{"compound": "ordered AgSn0.25Ge0.75PH3I3", "space_group": "P1", "system": "carriers: holes", "method": "HSE06 with spin-orbit coupling where it matters, at 300 K", "density-of-states mass of the holes in HSE06 [mₑ]": 0.47}
{"compound": "3C-silicon carbide", "method": "HSE06 with spin-orbit coupling where it matters, at 300 K", "density-of-states mass of the holes in HSE06 [mₑ]": 2.83}
{"compound": "Ag2CdGeSe3Te", "space_group": "Cm", "method": "HSE06 with spin-orbit coupling where it matters, at 300 K", "density-of-states mass of the holes in HSE06 [mₑ]": 0.52}
{"compound": "AlCuSTe", "space_group": "Cc", "system": "carriers: holes", "method": "HSE06 with spin-orbit coupling where it matters, at 300 K", "density-of-states mass of the holes in HSE06 [mₑ]": 0.61}
{"compound": "ordered Cd0.5Zn0.5BeTe2", "space_group": "P21", "method": "HSE06 with spin-orbit coupling where it matters, at 300 K", "density-of-states mass of the holes in HSE06 [mₑ]": 0.43}
{"compound": "BeCdSe2", "space_group": "Pna21", "method": "HSE06 with spin-orbit coupling where it matters, at 300 K", "density-of-states mass of the holes in HSE06 [mₑ]": 0.67}
{"compound": "TlInS2 (thallium indium disulfide)", "space_group": "R-3m", "method": "HSE06 with spin-orbit coupling where it matters, at 300 K", "density-of-states mass of the holes in HSE06 [mₑ]": 0.88}
{"compound": "As2CaSi", "space_group": "I-42d", "method": "HSE06 with spin-orbit coupling where it matters, at 300 K", "density-of-states mass of the holes in HSE06 [mₑ]": 0.36}